1. m-hafnium oxide, chromium atom occupying a hafnium lattice site, charge +2, spin 1, about C1 symmetry, nucleus: Hf with 7 O at 2.03 to 2.24 Å, 3.08 Å from the atom with the most spin: PBEsol on HSE06 geometries (remark: hardly checked against measurements for such a metal; a lower, rearranged state exists; not a gapped ground state in this method; the isotropic part lacks core polarization) isotropic ¹⁷⁷Hf hyperfine coupling a 22.1 MHz, axial ¹⁷⁷Hf hyperfine coupling b (A∥ = a + 2b) 1.36 MHz